We ran r2SCAN on vanadium disilicide (P6222) (C40 crystal, stretched in the [0001] direction, cell otherwise free to relax) (remark: run without spin, though a magnetic state lies lower at the highest stress) and found that its d(Si–Si) (most elongated Si–Si bond, tensile strain ε = 12.5%) is 2.686 Å, its d(Si–Si) (most elongated Si–Si bond, tensile strain ε = 15%) is 2.732 Å, its d(Si–Si) (most elongated Si–Si bond, tensile strain ε = 17.5%) is 2.779 Å, its d(Si–Si) (most elongated Si–Si bond, tensile strain ε = 20%) is 2.825 Å, its d(Si–Si) (most elongated Si–Si bond, tensile strain ε = 22.5%) is 2.872 Å and its d(Si–Si) (most elongated Si–Si bond, tensile strain ε = 25%) is 2.919 Å.